Calculated properties

HSE12 predicts that Cd3HgS2Se2 [R3m] has a mean electron mass of 0.12 m_e.
r²SCAN+rVV10 gives GeAs2Te4 [R-3m, rhombohedral] (remark: doubtful: the gap is so narrow that the bands may be inverted) a mean electron mass of 0.05 m_e.
DFT (PBEsol) gives CdMg3Zn2Te6 [Cm] a mean electron mass of 0.13 m_e.
TASK predicts that Tl2HgSiTe4 [I-42m, tetragonal] has a mean electron mass of 0.19 m_e.
DFT-LDA gives BaSrBiCl [Cm, monoclinic] a mean electron mass of 0.16 m_e.
r²SCAN+D3(BJ) gives a two-dimensional (2D) nanosheet of HgHI [P1, triclinic] (1-layer slab) a mean electron mass of 0.33 m_e.
r2SCAN meta-GGA gives Mg3La3Cu3As5P [P31m] a mean electron mass of 0.51 m_e.
r2SCAN meta-GGA predicts that SrCa5SSe3Te2 [Cm] (remark: doubtful) has a mean electron mass of 0.38 m_e.
r2SCAN meta-GGA predicts that La2WN4 [Fddd, orthorhombic] has a mean electron mass of 0.44 m_e.
r2SCAN meta-GGA gives YSc2In2N5 [I4/mmm] a mean electron mass of 0.38 m_e.
SCAN gives magnesium hafnate [R-3, rhombohedral] a mean electron mass of 2.11 m_e.
DFT-LDA predicts that ordered BiSe0.5S1.5 [Cm, monoclinic] (remark: doubtful) has a mean electron mass of 0.37 m_e.
r2SCAN meta-GGA predicts that Ba2SnTe3 [C2/c, monoclinic] (remark: doubtful) has a mean electron mass of 0.30 m_e.
rVV10 gives a two-dimensional (2D) nanosheet of Zr2Sn2S7Se [Pm, monoclinic] (2 ML) (remark: doubtful: the gap is so narrow that the bands may be inverted) a mean electron mass of 0.82 m_e.
WC predicts that ordered K2.5Li0.5Sb [R-3m, rhombohedral] has a mean electron mass of 0.13 m_e.
HLE16 predicts that a two-dimensional (2D) nanosheet of α-magnesium chloride (1-layer slab) has a mean electron mass of 0.55 m_e.
TM gives CsRbBr2F12 [R-3m] (remark: doubtful: the result may owe much to the strain of another method's geometry) a mean electron mass of 4.26 m_e.
MS0 gives RbSnCl3 [Amm2] a mean electron mass of 0.40 m_e.
r²SCAN+rVV10 predicts that GeSiS3 [P2_1/c, monoclinic] has a mean electron mass of 0.58 m_e.
r²SCAN+D3(BJ) predicts that Al4Se5S [Cm] has a mean electron mass of 0.53 m_e.
DFT-LDA gives YBi2Cu3O6 [C2/m, monoclinic] a mean electron mass of 1.70 m_e.
r2SCAN meta-GGA gives Ba2PdTe [Imma] a mean electron mass of 0.55 m_e.
rev-vdW-DF2 predicts that W2Mo2S2Te5Se [Cm, monoclinic] has a mean electron mass of 0.62 m_e.
MS0 gives Na3Ba3AsSb2 [P-62m, hexagonal] a mean electron mass of 0.29 m_e.
r2SCAN meta-GGA gives Mg3CdAsSe2I [P1, triclinic] a mean electron mass of 0.19 m_e.
HSE12s predicts that RbNaCdO2 [C2/c, monoclinic] has a mean electron mass of 0.36 m_e.
MS2 predicts that MgTa2Se2S2 [Pnnm, orthorhombic] (remark: doubtful) has a mean electron mass of 0.68 m_e.
MS1 predicts that Cs2AsPS6 [Imm2, orthorhombic] has a mean electron mass of 1.22 m_e.
r2SCAN meta-GGA gives TaNO [C2/m, monoclinic] (remark: doubtful) a mean electron mass of 1.19 m_e.
PBEsol+D3(BJ) gives LiBaBi [P6_3/mmc, hexagonal] (remark: doubtful) a mean electron mass of 0.31 m_e.
BEEF-vdW predicts that MgAgCl3 [P2_1/m, monoclinic] has a mean electron mass of 0.40 m_e.
PBEsol+D3 predicts that Cs4SrCaMg2Bi4 [I-42m, tetragonal] has a mean electron mass of 0.10 m_e.